crystal & symmetry & case & theory & remark & result \\
\hline
HfFe4Al & F-43m & W substituting for Hf, 1 in 4 & LDA & - & density of states within about 0.4 eV of the Fermi level 0.944 states/eV per atom; spin polarisation near the Fermi level -5.81 %; net spin moment of the cell 23.85 μB; largest spin moment on one atom 1.659 μB \\
NaSmTe₂ & R3̄m & - & PBEsol & - & density of states within about 0.2 eV of the Fermi level 2.549 states/eV per atom; mean Fermi velocity 0.609 10⁵ m/s; spin polarisation near the Fermi level 93.34 %; largest spin moment on one atom 5.428 μB \\
CuCoAl & P6̄2m & - & mBEEF & - & net moment 0.32 μB per atom \\
aluminum selenide & I4₁md & neutral Se-site vacancy (V_Se) (2-fold site), 30-atom simulation cell, Al-rich chemical potentials & MS1 & doubtful: it includes the strain energy of another functional's geometry & defect formation energy 1.67 eV \\
RuCoCu2 & P4/mmm & (110) surface, 3.5 Å film & r²SCAN & - & net moment 0.98 μB per atom \\
(101̄0) LaZrPd₂Sb₂ surface & P3̄m1 & film 7.9 angstroms in thickness & rev-vdW-DF2 & - & work function 4.49 eV \\
(100) CaCoNiSi₂ surface & I4̄m2 & film 7.7 angstroms in thickness & r2SCAN+rVV10 & doubtful: the cells may differ in a second way, such as a distortion that only some of them made, so their differences needn't come from the stated change & density of states within about 0.2 eV of the Fermi level 0.646 states/eV per atom \\
Pt₂PdAu₉ & P4/mmm & - & PBEsol & - & density of states within about 0.4 eV of the Fermi level 0.450 states/eV per atom \\
Ta₂Ga & I4/mmm & - & r²SCAN & - & volume 17.0 Å³ per atom \\
Ti₂TaB₆ & P6/mmm & Ga at the B position (Ga_B), 1 out of 18 & r2SCAN+SOC & - & substitution energy 3.88 eV \\
SrGaN & P4/nmm & - & vdW-DF2 & - & density of states within about 0.2 eV of the Fermi level 0.166 states/eV per atom \\
Ni5B3 & Fmmm & Au substituting for Ni (4-fold site), 1 in 20 & HSE06 & - & substitution energy 2.75 eV \\
WMoIr₃Co₃ & P6̄m2 & Mn at the Co position (Mn_Co), 1 out of 9 & HSE06 & doubtful: it includes the strain energy of another functional's geometry & substitution energy 0.19 eV \\
InAl2BAs4 & R3m & (11-20) surface, 5.9 Å film & PBEsol & - & work function 4.66 eV \\
ferric arsenate & P1̄ & Mn at the Fe position (Mn_Fe), 1 out of 10 & PBEsol & - & substitution energy -0.88 eV \\
RbCaCl3 & I4/mcm & (100) surface, 11.0 Å film & r²SCAN & - & surface energy 0.30 J/m² \\
(100) U₂W surface & I4/mmm & film 5.1 angstroms in thickness & HSE12s & - & work function 3.16 eV \\
(112̄0) BaCu₂In surface & R3̄m & film 6.7 angstroms in thickness & PBEsol & - & density of states within about 0.2 eV of the Fermi level 0.796 states/eV per atom \\
Ca3ZnAl3Ge2 & P-62m & (10-10) surface, 12.1 Å film & HISS & - & work function 2.81 eV \\
(110) VGeO₄ surface & I4₁md & film 6.6 angstroms in thickness & PBEsol & - & work function 5.58 eV \\
(112̄0) PdAu₃Sn₆ surface & P3m1 & film 9.0 angstroms in thickness & optPBE-vdW & doubtful & density of states within about 0.2 eV of the Fermi level 0.364 states/eV per atom \\
AgAl₅ & P3̄m1 & Si at the Al position (Si_Al) (site 1 of 3), 1 out of 20 & HSE06 & - & density of states within about 0.4 eV of the Fermi level 0.342 states/eV per atom \\
(100) URh₂Ge₂ surface & P4/nmm & film 6.2 angstroms in thickness & PBEsol+SOC & not the ground state; doubtful: the cell's symmetry or starting geometry may have kept it from a lower structure & work function 4.17 eV \\
HfCrP & - & (001) thin film, ≈8 Å thick, Hf → Zr substitution at the outermost Hf sites & HSE06 & - & work function 3.72 eV \\